Computed values

Hf3TiN4 (C2/m), C substituting for N (site 1 of 5), 1 in 24 by r²SCAN => lattice parameter a 10.01 angstrom, length of lattice vector b 4.477 angstrom, cell parameter along the c axis 8.944 angstrom, avg. dopant–NN distance (6 neighbors) 2.201 angstrom, volume change per atom 0.327 %
tetragonal Pb4SnSeTe4 (I4mm), (110) slab, 9.5 Å thick by HSE06 => surface energy γ 0.2 J/m^2
trigonal WAlN2 (P3m1), neutral N self-interstitial (N(i)), periodic cell with 32 atoms by HSE03 => near-Fermi-level density of states (DOS, window half-width ≈ 0.4 eV) 0.142 states/eV per atom
cubic TiFe2Zn20 (Fd-3m) by r2SCAN-L => near-Fermi-level density of states (DOS, window half-width ≈ 0.4 eV) 0.344 states/eV per atom